Computed values

Crystal & Symmetry & Case & Method & Distance between the Ga-N neighbours that the load stretches most (at 0% tensile strain) [Å] & Distance between the Ga-N neighbours that the load stretches most (at 1% tensile strain) [Å] & Distance between the Ga-N neighbours that the load stretches most (at 2.5% tensile strain) [Å] & Distance between the Ga-N neighbours that the load stretches most (at 5% tensile strain) [Å] & Distance between the Ga-N neighbours that the load stretches most (at 7.5% tensile strain) [Å] & Distance between the Ga-N neighbours that the load stretches most (at 10% tensile strain) [Å] \\
\hline
gallium mononitride (GaN) & P6$_{3}$mc & ordered substitutional alloy with Sc occupying 1/6 of the Ga sites, wurtzite, charge-neutral Ga$_{5}$ScN$_{6}$ supercell, space group P31m, uniaxial tension along [0001], other stress components relaxed & r²SCAN & 1.962 & 1.972 & 1.990 & 2.025 & 2.070 & 2.130 \\